Simulation summary

With r2SCAN, we obtain for BaNi2AsP (space group I4mm) a plasma energy of 4.74 eV, a Fermi-surface rms average of v_F of 4.92 ×10⁵ m/s, a λ × ρ_0 of 11.1 ×10⁻¹⁶ Ω m², a plasma frequency along the direction where it is lowest of 2.92 eV, a highest plasma frequency ω_p in any direction of 5.42 eV and a resistivity scaling figure of merit ρλ for the best axis of 8.53 ×10⁻¹⁶ Ω m².